Calculated properties

HSE06 run on HfZrMoRh (P4mm), neutral Hf vacancy, 32-atom cell, from the pure elements (remark: doubtful: it includes the strain energy of another functional's geometry) finished: defect formation enthalpy ΔHf = 4.5 eV
r2SCAN run on ordered Hf₀.₅Zr₀.₅S₁.₅Te₀.₅ (P-3m1, no. 164), neutral vacant Zr site (Va_Zr), 36-atom cell, from the pure elements (remark: doubtful: it includes the strain energy of another functional's geometry) finished: defect formation enthalpy ΔHf = 4.9 eV
MACE-MPA-0+D3(BJ) (machine-learned potential) run on ZrSnS3Se (C2/m), neutral Zr vacancy, 24-atom cell, from the pure elements finished: defect formation enthalpy ΔHf = 7.0 eV
PBEsol run on Zn6S3Se2Te (P3m1), neutral Te-on-Zn antisite (site 4 of 6), 36-atom cell, from the pure elements finished: defect formation enthalpy ΔHf = 3.4 eV